First-principles data

Crystal & Space group & Theory & Result \\
\hline
PbZnMnF6 & P-31c & r2SCAN+U shifted to the HSE06 gap & photon energy at which the direct absorption coefficient reaches 1 μm⁻¹ 5.14 eV; calculated absorption onset relative to the band gap 0.65 eV; photon energy at which the direct absorption coefficient reaches 10 μm⁻¹ 6.32 eV; linear absorption coefficient (direct transitions, 589 nm) 0.00 per μm; ideal PCE at 0.5 μm absorber thickness (direct transitions only) 0.0 % \\
tungsten diboride & R$\bar{3}$m, rhombohedral & r2SCAN & plasma frequency 6.80 eV; RMS Fermi velocity 7.31 ×10⁵ m/s; λ × ρ$_{0}$ 8.29 ×10⁻¹⁶ Ω m²; lowest free-carrier plasma energy 6.11 eV; largest intraband plasma frequency 8.00 eV; product of resistivity and electron mean free path along the most favourable axis 6.56 ×10⁻¹⁶ Ω m² \\
Dy1 Fe2 Si2 & I4/mmm & r2SCAN & average net Bader charge per Dy atom 1.57 e; average net Bader charge per Fe atom 0.05 e; average net Bader charge per Si atom -0.83 e \\
V$_{5}$Sb(PO$_{4}$)$_{6}$ & P1, triclinic & r2SCAN+U & average net Bader charge per V atom 2.06 e; average net Bader charge per Sb atom 2.12 e; average net Bader charge per P atom 3.89 e; average net Bader charge per O atom -1.49 e \\
Y$_{2}$GaSi$_{2}$ (yttrium gallium silicide) & P4/mbm, tetragonal & r2SCAN & nearest-neighbour Si–Si distance 2.35 Å; distance between the nearest gallium and silicon atoms 2.78 Å; distance between the nearest yttrium and silicon atoms 2.90 Å \\
V-Fe-Co compound V$_{2}$Fe$_{3}$Co$_{4}$ & C2/m, monoclinic & r2SCAN & formation enthalpy -0.08 eV atom⁻¹ \\
RbMnCoAs2 & I-4m2 & r2SCAN & net spin moment 0.22 μB/atom \\
VRu2Rh5 & Fmm2 & r2SCAN & reflectance at a wavelength of 450 nm 73 %; reflectance at a wavelength of 550 nm 72 %; reflectance at a wavelength of 633 nm 72 %; reflectance at a wavelength of 650 nm 72 % \\
Tl2Cu3FeTe4 & C222 & r2SCAN+rVV10 & conduction-band density-of-states effective mass 0.54 m_0; conduction band effective density of states N$_{c}$ at room temperature 9.9e+18 per cm³; separation between the lowest conduction band and the next one of the same spin 0.35 eV; effective mass (holes) 0.81 m_0; hole density-of-states effective mass 2.6 m_0; effective DOS N$_{v}$ (T = 300 K) 1.1e+20 per cm³ \\
Ac2MgVO6 & R-3 & r2SCAN+U & average volume per atom 12.5 Å^3/atom \\
Ac3CoO6 & Cmc21 & r2SCAN+U & EFG V$_{zz}$ (Co) -12.3 ×10²¹ V/m²; electric field gradient asymmetry η at the cobalt nucleus 0.97; absolute value of eQV_zz/h at the cobalt nucleus 125 MHz; highest Co NQR frequency 24.1 MHz \\
Sr$_{4}$N$_{2}$Se & Cmcm, orthorhombic & r2SCAN & ΔE$_{hull}$ 29 meV per atom; cohesive energy (E$_{coh}$) 3.89 eV atom⁻¹; ρ$_{calc}$ 4.50 g/cm³ \\